Within HSE06, a Si vacancy in 4H-carborundum (4H polytype, charge -1, spin 3/2, on the hexagonal site of Si, about C3v symmetry, nucleus: C with 4 Si at 1.88 to 1.91 Å, 2.96 Å from the atom with the most spin, mean of 3 alike) is found to have an A_iso(¹³C) of 5.19 MHz, an anisotropic ¹³C HFC A_aniso (A∥ = A_iso + 2A_aniso) of 1.14 MHz, a ∫(ρ↑ − ρ↓) dV over the atom's Voronoi cell of 0.030 electrons, a s-orbital spin population in the atom's PAW sphere of 0.003 electrons and a p-projected spin magnetization within the atom's PAW sphere of 0.016 electrons. Within DD-PBE0 on HSE06 geometries, the nitrogen-vacancy (NV) center in diamond (carbon) (charge -1, spin 1, about C3v symmetry, nucleus: C with 4 C at 1.54 to 1.56 Å, 2.45 Å from the atom with the most spin, mean of 6 alike) is found to have an A_iso(¹³C) of 14.5 MHz, an anisotropic ¹³C HFC A_aniso (A∥ = A_iso + 2A_aniso) of 1.91 MHz and a ∫(ρ↑ − ρ↓) dV over the atom's Voronoi cell of 0.030 electrons.